Relaxed structures from a DFT study of these cases:
- an As dangling bond (backed by one As, one Ga and one In) with added SH near the interface of Al2O3 on As-terminated In0.5Ga0.5As(001)
- an As dangling bond (backed by one As, one Ga and one In) near the interface of Al2O3 on As-terminated In0.5Ga0.5As(001)

They can include metastable forms and reference structures, such as a clean host or a free molecule. Learned potentials proposed many of the starting structures, and made any amorphous part.

A periodic cell (Al58As56Ga24H4In24O81S, charge -3, net moment 1 μB), relaxed in r2SCAN:
248
Lattice="11.849 0 0 0 11.7451 0 -0.5169 -0.4714 31.2563" pbc="T T T"
As 7.583 6.893 0.048
As 4.095 4.624 0.185
As 7.923 2.08 0.267
H 5.223 5.655 0.342
As 9.626 9.819 0.289
As 1.999 1.603 0.354
As 10.639 4.76 0.376
As 0.617 6.493 0.554
As 3.553 9.319 0.624
In 5.918 8.498 1.395
In 11.813 2.718 1.553
Ga 2.737 11.415 1.607
In 5.663 2.822 1.658
Ga 8.748 11.654 1.709
Ga 8.821 5.727 1.752
Ga 2.602 5.647 1.891
In 11.36 8.584 1.892
As 4.154 1.197 3.114
As 10.133 1.362 3.136
As 4.189 7.139 3.124
As 7.315 10.062 3.081
As 7.323 4.243 3.154
As 1.314 10.036 3.167
As 1.407 4.063 3.323
As 9.963 7.089 3.458
Ga 8.679 2.75 4.597
Ga 2.777 8.582 4.571
In 5.759 11.52 4.605
In 11.617 11.531 4.639
Ga 2.847 2.649 4.681
In 5.682 5.649 4.659
In 11.677 5.599 4.742
Ga 8.61 8.663 4.712
As 1.413 1.213 6.129
As 7.352 1.246 6.094
As 1.438 7.136 6.117
As 4.116 10.067 6.08
As 4.156 4.139 6.168
As 10.011 4.159 6.157
As 7.254 7.148 6.152
As 10.031 10.087 6.16
In 5.761 2.679 7.615
In 11.651 2.692 7.582
Ga 2.76 5.638 7.57
Ga 8.65 5.669 7.576
In 5.672 8.615 7.613
In 11.653 8.581 7.585
Ga 2.77 11.496 7.587
Ga 8.685 11.551 7.599
As 1.38 4.195 9.045
As 10.033 7.103 9.048
As 4.135 1.216 9.077
As 10.055 1.241 9.075
As 7.31 4.206 9.086
As 4.099 7.095 9.063
As 1.406 10.043 9.078
As 7.308 10.087 9.059
Ga 2.76 2.727 10.489
Ga 8.701 2.735 10.512
In 11.6 5.617 10.536
Ga 2.746 8.54 10.537
Ga 8.676 8.598 10.497
In 11.655 11.518 10.542
In 5.671 5.644 10.566
In 5.748 11.532 10.584
As 1.381 1.31 11.971
As 7.35 1.318 12.013
As 4.085 4.148 12.04
As 10.05 4.127 12.049
As 1.343 7.081 12.003
As 7.276 7.157 11.978
As 4.163 9.979 11.983
As 10.062 10.024 11.979
Ga 2.786 11.527 13.3
Ga 8.785 -0.144 13.41
Ga 8.605 5.638 13.385
In 5.773 2.77 13.541
Ga 2.649 5.581 13.484
In -0.209 8.572 13.499
In -0.193 2.683 13.597
In 5.732 8.567 13.592
As 4.129 1.179 14.806
As 1.414 10.18 14.8
As 3.982 7.039 14.933
As 9.937 7.059 14.858
As 7.397 10.212 14.866
As 7.28 4.347 15.025
As 10.095 1.189 15.073
As 1.349 4.166 15.148
Ga 8.76 8.717 16.288
Ga 2.844 8.806 16.259
In 5.655 -0.239 16.396
Ga 2.763 2.454 16.43
Ga 8.812 2.924 16.412
In 11.484 5.721 16.499
In 5.53 5.665 16.558
In -0.106 11.451 16.582
As 0.735 7.928 17.479
As 6.573 7.929 17.524
H 8.437 0.32 17.732
As 7.346 1.374 17.736
As 2.083 0.531 17.814
As 4.536 3.477 17.781
As 10.617 9.41 17.897
As 4.652 9.552 17.857
As 9.981 4.573 18.35
H 1.046 7.627 18.933
Al 3.014 4.002 19.459
O 9.649 -0.205 19.757
O 1.423 4.72 19.777
Al -0.168 3.827 19.902
O 6.921 5.943 19.871
Al 6.934 7.888 19.923
O 0.008 2.028 19.988
Al 8.689 5.782 20.036
Al 1.567 1.101 20.1
Al 7.488 1.786 20.161
O 6.959 9.671 20.169
O 4.556 0.414 20.308
Al 10.42 1.102 20.519
O 9.144 2.374 20.549
O 8.767 7.565 20.455
Al 8.361 10.716 20.52
O 3.843 5.215 20.568
Al 5.661 10.885 20.628
Al 4.526 2.036 20.731
O 2.75 2.539 20.658
O 6.141 2.846 20.711
Al 5.502 5.796 20.898
O 7.16 0.218 20.955
Al 2.142 5.895 21.057
O 5.463 7.567 21.09
O 1.141 -0.064 21.318
O 2.639 7.579 21.401
O 11.164 3.904 21.635
O 0.399 6.441 21.617
O 8.765 5.01 21.663
Al 9.848 8.307 21.705
O -0.303 8.952 21.87
O 9.131 9.933 21.909
Al 9.351 3.365 22.048
Al 4.15 8.377 22.003
O 4.76 10.091 22.008
O 10.511 0.78 22.297
O 6.255 5.178 22.427
Al 1.088 7.91 22.398
Al 0.648 10.463 22.416
O 4.437 2.721 22.478
Al 6.206 3.374 22.472
O 2.003 4.815 22.512
O 7.819 2.603 22.684
Al 2.729 3.242 22.74
Al 0.197 5.044 22.655
Al 7.946 5.947 22.969
O 9.316 7.216 23.03
O 1.942 9.448 23.039
O 1.251 2.47 23.304
Al 9.737 10.901 23.261
Al 11.425 1.876 23.36
Al 4.822 11.033 23.574
O 5.911 0.806 23.739
O 10.114 3.028 23.704
O 4.11 7.757 23.696
O 11.408 10.777 23.865
O 8.486 0.081 24.058
O 3.556 0.564 24.087
Al 7.486 1.54 24.059
O 1.24 7.344 24.093
O 7.109 7.124 24.226
O 6.134 3.195 24.324
O 11.434 5.222 24.33
Al 4.652 1.991 24.433
O 8.329 4.903 24.437
O 6.157 10.078 24.374
O 9.062 9.496 24.547
O 3.245 3.346 24.597
Al 2.593 8.613 24.573
Al 8.827 7.774 24.662
Al 5.404 7.215 24.758
O 3.784 10.013 24.821
Al 9.974 4.304 24.941
O -0.002 1.423 25.022
Al 7.726 10.501 25.009
Al 1.53 2.434 25.199
Al 6.697 4.652 25.158
O 5.134 5.515 25.248
Al 0.823 6.12 25.331
Al -0.134 -0.251 25.476
Al 3.032 -0.253 25.641
Al 3.612 4.671 25.787
O 7.887 1.681 25.863
O 2.494 5.959 25.921
O 1.388 10.761 25.893
O 9.588 7.047 26.002
Al 5.319 9.878 25.986
O 2.48 1.348 26.242
O 0.986 3.765 26.189
O 4.949 2.015 26.253
O 5.289 8.122 26.266
O 2.269 8.48 26.333
O 9.874 3.446 26.477
O 10.36 0.075 26.583
O 7.09 10.231 26.622
Al 9.513 1.657 26.697
Al 6.548 2.365 26.811
O 6.818 4.115 26.795
O 0.312 6.76 26.899
O 4.42 11.159 26.85
Al 10.61 7.603 27.296
O 11.193 9.299 27.305
Al 1.177 9.617 27.343
O 3.5 3.912 27.413
Al 3.505 2.097 27.507
Al 2.146 7.017 27.489
Al 1.119 3.729 27.935
Al 5.209 7.629 27.995
O 3.835 6.553 28.245
O 6.615 6.626 28.25
Al 10.661 10.817 28.199
Al 9.705 3.737 28.343
Al 7.67 10.03 28.305
O 0.573 11.236 28.303
O 9.356 1.986 28.446
Al 6.766 4.903 28.403
O 8.432 8.493 28.445
O 6.861 2.046 28.469
O 1.865 2.2 28.525
O 8.959 11.211 28.63
Al 4.749 11.262 28.623
O -0.472 4.137 28.666
O 8.495 4.959 28.729
O 1.686 5.349 28.692
O 1.784 8.488 28.669
O 4.724 9.166 28.728
O 4.43 1.379 28.877
O 10.383 6.795 28.884
Al 3.631 4.912 28.976
O 6.502 11.19 29.03
Al 7.938 0.828 29.244
O 5.383 4.123 29.172
Al 8.446 6.885 29.176
O 3.016 11.039 29.168
Al 1.647 0.529 29.298
Al -0.078 5.735 29.41
Al 3.11 9.282 29.581
Al 5.622 2.404 29.739
H -0.202 9.082 30.293
S 11.004 10.243 30.544

A periodic cell (Al58As56Ga24H4In24O81S, charge -2), relaxed in r2SCAN:
248
Lattice="11.849 0 0 0 11.7451 0 -0.5169 -0.4714 31.2563" pbc="T T T"
As 7.575 6.912 0.06
As 4.098 4.656 0.204
As 1.949 1.598 0.34
As 7.921 2.121 0.259
H 5.238 5.681 0.332
As 9.616 9.878 0.347
As 10.67 4.836 0.4
As 0.643 6.566 0.57
As 3.56 9.35 0.634
In 5.937 8.552 1.393
In 11.821 2.774 1.566
Ga 2.734 11.446 1.608
Ga 8.77 0.005 1.722
In 5.677 2.872 1.673
Ga 8.835 5.782 1.769
Ga 2.621 5.709 1.907
In 11.368 8.644 1.929
As 4.156 1.244 3.113
As 4.21 7.201 3.143
As 7.34 10.121 3.08
As 10.147 1.441 3.173
As 7.34 4.293 3.174
As 1.331 10.087 3.198
As 1.425 4.117 3.334
As 9.973 7.136 3.483
Ga 8.693 2.819 4.634
Ga 2.797 8.637 4.596
In 5.774 11.577 4.599
Ga 2.866 2.703 4.687
In 5.702 5.708 4.671
Ga 8.626 8.726 4.721
In 11.635 11.595 4.654
In 11.697 5.651 4.754
As 1.433 1.275 6.149
As 7.36 1.299 6.113
As 1.452 7.19 6.14
As 4.138 10.133 6.103
As 4.173 4.197 6.18
As 10.031 4.237 6.198
As 7.274 7.212 6.17
As 10.047 10.15 6.176
In 5.778 2.742 7.625
In 11.676 2.757 7.599
Ga 2.782 5.694 7.583
Ga 8.67 5.754 7.609
In 11.67 8.647 7.596
In 5.695 8.679 7.628
Ga 2.788 11.562 7.606
Ga 8.701 11.611 7.612
As 4.153 1.287 9.105
As 10.071 1.307 9.087
As 1.409 4.253 9.073
As 7.33 4.269 9.101
As 4.118 7.159 9.077
As 10.047 7.202 9.097
As 1.42 10.107 9.098
As 7.329 10.149 9.09
In 11.67 -0.155 10.549
Ga 2.782 2.788 10.524
Ga 8.724 2.801 10.519
In 11.623 5.688 10.539
Ga 2.764 8.602 10.543
In 5.762 -0.151 10.599
In 5.698 5.713 10.567
Ga 8.689 8.693 10.559
As 1.39 1.369 12
As 7.368 1.392 12.03
As 1.36 7.149 12.015
As 7.3 7.205 12.013
As 4.178 10.038 11.997
As 4.12 4.226 12.066
As 10.074 4.194 12.056
As 10.077 10.153 12.051
Ga 2.795 -0.169 13.309
Ga 8.653 5.695 13.406
Ga 8.764 -0.03 13.484
Ga 2.669 5.654 13.488
In -0.193 8.64 13.508
In -0.168 2.776 13.604
In 5.792 2.828 13.559
In 5.749 8.628 13.594
As 4.137 1.234 14.803
As 1.422 10.238 14.822
As 4.002 7.103 14.939
As 9.963 7.127 14.878
As 7.414 10.261 14.894
As 7.315 4.407 15.065
As 10.123 1.333 15.159
As 1.384 4.231 15.155
Ga 8.78 8.769 16.318
Ga 2.849 8.851 16.274
In 5.632 -0.211 16.378
Ga 2.781 2.505 16.427
Ga 8.693 2.922 16.48
In 11.519 5.774 16.488
In -0.092 -0.244 16.623
In 5.516 5.714 16.582
As 0.75 7.965 17.507
As 6.58 7.969 17.519
H 8.421 0.325 17.761
As 2.111 0.568 17.805
As 7.314 1.363 17.789
As 4.554 3.516 17.767
As 10.636 9.453 17.933
As 4.661 9.595 17.868
As 9.973 4.518 18.257
H 1.07 7.671 18.96
Al 3.002 3.969 19.447
O 1.4 4.685 19.746
O 9.618 -0.233 19.754
O 6.874 5.913 19.83
Al -0.173 3.767 19.867
Al 6.915 7.864 19.915
O -0.006 1.981 19.974
Al 8.627 5.726 19.993
Al 1.566 1.072 20.099
Al 7.468 1.763 20.221
O 6.947 9.64 20.184
O 4.542 0.382 20.315
O 8.768 7.502 20.416
Al 10.407 1.061 20.521
O 9.139 2.349 20.532
Al 8.344 10.685 20.535
O 2.741 2.508 20.627
O 3.814 5.189 20.558
Al 5.642 10.85 20.641
O 6.101 2.816 20.718
Al 4.496 1.993 20.771
Al 5.47 5.77 20.884
O 7.142 0.183 20.973
Al 2.118 5.869 21.038
O 5.446 7.541 21.078
O 1.133 -0.098 21.306
O 2.625 7.549 21.392
O 11.132 3.911 21.578
O 8.734 4.979 21.62
O 0.378 6.423 21.589
Al 9.842 8.26 21.682
O -0.317 8.923 21.863
O 9.12 9.883 21.903
Al 9.341 3.343 22.028
Al 4.133 8.346 22.006
O 4.744 10.059 22.015
O 10.5 0.744 22.291
O 6.237 5.154 22.404
Al 1.077 7.883 22.391
Al 0.634 10.436 22.414
O 4.401 2.702 22.49
Al 6.181 3.353 22.475
O 1.97 4.789 22.493
Al 0.166 5.025 22.628
O 7.8 2.57 22.653
Al 2.704 3.236 22.784
Al 7.925 5.918 22.948
O 9.294 7.181 23.01
O 1.929 9.419 23.033
O 1.224 2.444 23.311
Al 9.716 10.834 23.275
Al 11.405 1.828 23.37
Al 4.805 11.005 23.583
O 5.891 0.787 23.72
O 10.11 3.009 23.672
O 4.098 7.728 23.695
O 11.394 10.75 23.865
O 8.47 0.046 24.046
Al 7.471 1.507 24.042
O 3.542 0.539 24.091
O 1.23 7.308 24.079
O 7.092 7.09 24.215
O 6.123 3.174 24.314
O 11.416 5.198 24.307
Al 4.636 1.966 24.437
O 8.316 4.869 24.407
O 6.144 10.063 24.386
O 9.042 9.464 24.541
O 3.222 3.331 24.606
Al 2.578 8.585 24.572
Al 8.808 7.739 24.65
Al 5.389 7.191 24.763
O 3.769 9.986 24.824
Al 9.962 4.279 24.921
O -0.031 1.395 25.037
Al 7.715 10.478 25.024
Al 1.499 2.41 25.215
Al 6.689 4.63 25.153
O 5.125 5.488 25.247
Al 0.814 6.082 25.319
Al -0.157 -0.286 25.485
Al 3.016 -0.277 25.645
O 7.869 1.654 25.846
Al 3.605 4.651 25.8
O 2.483 5.935 25.918
O 1.374 10.737 25.888
O 9.565 7.015 25.994
Al 5.305 9.856 25.997
O 2.463 1.327 26.243
O 0.957 3.753 26.188
O 4.931 2.002 26.25
O 5.279 8.099 26.268
O 2.248 8.454 26.327
O 9.855 3.42 26.453
O 10.318 0.033 26.569
O 7.079 10.209 26.635
Al 9.494 1.627 26.685
Al 6.536 2.341 26.804
O 6.815 4.092 26.787
O 0.296 6.73 26.879
O 4.408 11.144 26.851
Al 10.602 7.567 27.281
O 11.174 9.27 27.289
Al 1.159 9.593 27.337
O 3.482 3.892 27.421
Al 3.484 2.078 27.513
Al 2.124 6.993 27.489
Al 1.095 3.716 27.939
Al 5.191 7.61 28.002
O 3.815 6.533 28.244
Al 10.635 10.782 28.197
Al 9.685 3.72 28.314
O 6.598 6.604 28.253
Al 7.65 10.016 28.325
O 0.539 11.225 28.282
O 9.338 1.97 28.429
Al 6.752 4.881 28.396
O 6.846 2.023 28.461
O 1.84 2.183 28.52
O 8.408 8.481 28.47
Al 4.728 11.246 28.627
O 11.351 4.116 28.666
O 8.48 4.936 28.731
O 1.66 5.329 28.699
O 1.765 8.468 28.665
O 4.699 9.151 28.726
O 8.946 11.194 28.65
O 4.412 1.364 28.881
O 10.369 6.777 28.878
Al 3.613 4.897 28.984
O 6.482 11.178 29.043
Al 7.926 0.817 29.248
O 5.371 4.106 29.171
Al 8.428 6.867 29.181
O 2.984 11.026 29.155
Al 1.611 0.512 29.288
Al -0.11 5.705 29.439
Al 3.082 9.27 29.579
Al 5.612 2.388 29.733
H -0.454 8.835 30.152
S 11.038 10.088 30.51

A periodic cell (Al58As56Ga24H4In24O81S), relaxed in r2SCAN:
248
Lattice="11.849 0 0 0 11.7451 0 -0.5169 -0.4714 31.2563" pbc="T T T"
As 7.905 2.007 0.24
As 4.091 4.662 0.178
As 7.989 7.626 0.239
As 1.393 1.134 0.293
As 9.466 9.629 0.292
As 10.556 4.783 0.373
H 5.208 5.664 0.441
As 0.567 6.482 0.505
As 3.403 9.277 0.614
In 5.701 2.846 1.631
In 5.725 8.586 1.559
In 11.58 2.814 1.739
Ga 8.543 11.46 1.716
Ga 8.875 5.858 1.833
In 11.359 8.597 1.836
Ga 2.738 11.333 1.752
Ga 2.535 5.671 1.854
As 9.977 1.232 3.114
As 4.096 1.262 3.056
As 7.304 4.328 3.115
As 4.095 7.108 3.18
As 1.243 10.028 3.237
As 7.162 10.061 3.225
As 1.385 4.08 3.32
As 10.01 7.17 3.523
Ga 8.618 2.759 4.572
Ga 2.714 8.581 4.638
Ga 2.786 2.657 4.704
In 5.648 5.651 4.691
In 11.546 11.543 4.689
In 5.622 11.578 4.668
In 11.656 5.599 4.787
Ga 8.561 8.663 4.773
As 1.359 1.232 6.143
As 7.275 1.294 6.092
As 4.037 10.087 6.128
As 4.109 4.143 6.174
As 9.962 4.161 6.151
As 1.388 7.141 6.168
As 7.205 7.155 6.183
As 9.969 10.104 6.197
In 11.612 2.724 7.607
Ga 2.734 5.652 7.603
Ga 8.611 5.685 7.604
In 5.637 8.649 7.646
In 11.602 8.606 7.628
Ga 2.702 11.523 7.635
Ga 8.623 11.592 7.61
In 5.714 2.713 7.655
As 4.091 1.243 9.102
As 10.008 1.272 9.075
As 1.352 4.217 9.068
As 7.275 4.234 9.106
As 4.068 7.122 9.077
As 9.982 7.142 9.085
As 1.35 10.07 9.111
As 7.27 10.126 9.083
Ga 2.732 2.756 10.528
Ga 8.675 2.767 10.524
In 5.652 5.69 10.583
In 11.576 5.658 10.551
Ga 2.713 8.567 10.553
Ga 8.635 8.656 10.553
In 5.707 11.563 10.614
In 11.607 11.565 10.562
As 1.343 1.339 11.993
As 7.321 1.362 12.023
As 10.03 4.158 12.049
As 1.314 7.121 12.014
As 7.255 7.183 12.011
As 4.129 10.002 11.996
As 10.023 10.114 12.04
As 4.077 4.191 12.057
Ga 2.753 -0.194 13.308
Ga 8.619 5.671 13.4
Ga 8.721 -0.058 13.48
Ga 2.634 5.627 13.487
In 11.617 8.621 13.511
In -0.201 2.753 13.607
In 5.758 2.806 13.561
In 5.708 8.604 13.605
As 4.104 1.212 14.791
As 1.384 10.22 14.82
As 3.967 7.073 14.938
As 9.928 7.104 14.867
As 7.374 10.242 14.889
As 10.094 1.302 15.144
As 1.355 4.211 15.146
As 7.287 4.387 15.056
Ga 8.744 8.747 16.307
Ga 2.817 8.832 16.269
In 5.595 -0.228 16.378
Ga 2.755 2.487 16.42
Ga 8.674 2.899 16.463
In 11.495 5.763 16.476
In 5.496 5.695 16.582
In -0.12 11.486 16.631
As 0.718 7.95 17.5
As 6.551 7.955 17.508
H 8.405 0.299 17.734
As 2.098 0.552 17.794
As 7.302 1.341 17.774
As 4.543 3.488 17.756
As 10.599 9.434 17.92
As 4.628 9.575 17.86
As 9.974 4.504 18.247
H 1.033 7.65 18.952
Al 3.014 3.99 19.438
O 9.638 -0.207 19.729
O 1.416 4.706 19.748
O 6.887 5.925 19.824
Al -0.158 3.79 19.865
Al 6.928 7.877 19.899
O 0.018 2.005 19.966
Al 8.64 5.734 19.969
Al 1.589 1.096 20.083
Al 7.496 1.771 20.197
O 6.961 9.659 20.151
O 4.569 0.402 20.288
O 8.783 7.512 20.393
Al 10.43 1.082 20.498
O 9.162 2.366 20.523
O 3.837 5.202 20.547
Al 8.365 10.697 20.499
O 2.763 2.532 20.635
Al 5.667 10.872 20.625
Al 4.527 2.018 20.731
O 6.137 2.834 20.7
Al 5.488 5.789 20.88
O 7.17 0.196 20.965
Al 2.143 5.883 21.036
O 5.469 7.559 21.081
O 1.162 -0.067 21.295
O 2.647 7.562 21.387
O 11.167 3.914 21.593
O 8.759 4.988 21.598
O 0.403 6.428 21.609
Al 9.869 8.274 21.645
O -0.284 8.94 21.828
O 9.148 9.897 21.867
Al 9.369 3.36 22.019
Al 4.15 8.37 21.992
O 4.763 10.083 21.998
O 10.526 0.763 22.275
O 6.263 5.169 22.404
Al 1.099 7.903 22.373
Al 0.674 10.448 22.374
O 4.44 2.702 22.478
Al 6.213 3.365 22.453
O 2.018 4.811 22.498
O 7.831 2.588 22.646
Al 0.214 5.025 22.645
Al 2.739 3.242 22.74
Al 7.957 5.931 22.918
O 9.319 7.193 22.978
O 1.975 9.445 23.002
Al 9.764 10.868 23.213
Al 11.445 1.865 23.332
O 1.262 2.471 23.293
Al 4.831 11.02 23.561
O 5.93 0.787 23.726
O 10.14 3.03 23.678
O 4.116 7.757 23.693
O 11.431 10.746 23.828
O 8.51 0.048 24.014
Al 7.518 1.508 24.01
O 3.569 0.557 24.098
O 1.226 7.384 24.087
O 7.122 7.089 24.222
O 6.143 3.193 24.3
O -0.383 5.216 24.333
O 6.169 10.045 24.346
Al 4.673 1.981 24.409
O 8.345 4.888 24.387
Al 2.604 8.623 24.548
O 9.092 9.465 24.511
O 3.249 3.326 24.604
Al 8.855 7.743 24.62
Al 5.416 7.221 24.749
O 3.806 10.006 24.822
Al 9.989 4.314 24.915
O 0.02 1.397 24.989
Al 7.749 10.466 24.95
Al 6.696 4.673 25.093
Al 1.554 2.399 25.202
O 5.122 5.521 25.234
Al 0.78 6.205 25.335
Al -0.106 -0.276 25.419
Al 3.057 -0.27 25.647
O 7.947 1.687 25.805
Al 3.6 4.673 25.77
O 2.44 5.925 25.926
O 9.649 7.023 25.949
O 1.403 10.736 25.88
Al 5.355 9.869 25.967
O 4.991 1.982 26.23
O 0.997 3.665 26.246
O 2.501 1.318 26.284
O 5.341 8.114 26.282
O 2.292 8.458 26.312
O 9.889 3.471 26.464
O 10.417 0.088 26.563
Al 9.567 1.676 26.638
O 7.14 10.238 26.579
Al 6.6 2.359 26.741
O 6.834 4.124 26.736
O 0.299 6.8 26.947
O 4.444 11.119 26.866
Al 10.538 7.659 27.318
Al 1.2 9.585 27.323
O 3.579 3.907 27.405
O 11.211 9.329 27.375
Al 3.582 2.095 27.48
Al 2.166 7.01 27.474
Al 1.13 3.689 27.968
Al 5.233 7.629 28.009
O 3.862 6.545 28.229
O 8.542 8.429 28.247
Al 7.778 9.994 28.228
Al 10.748 10.912 28.156
Al 9.722 3.725 28.323
Al 6.78 4.874 28.331
O 0.658 11.237 28.306
O 6.93 2.038 28.405
O 9.412 1.954 28.408
O 6.629 6.612 28.361
O 1.953 2.209 28.606
Al 4.828 11.237 28.619
O -0.461 4.118 28.697
O 8.485 4.929 28.746
O 1.715 5.323 28.684
O 1.839 8.495 28.657
O 9.058 11.153 28.652
O 4.765 9.156 28.775
O 4.499 1.369 28.858
O 10.362 6.756 28.87
Al 3.656 4.907 28.953
O 6.599 11.157 28.975
Al 8.463 6.861 29.09
Al 1.759 0.527 29.242
Al 7.994 0.791 29.188
O 5.454 4.127 29.214
O 3.107 11.059 29.248
Al -0.048 5.759 29.331
Al 3.142 9.283 29.586
Al 5.712 2.379 29.689
H 0.079 9.833 30.835
S 11.091 10.892 30.903
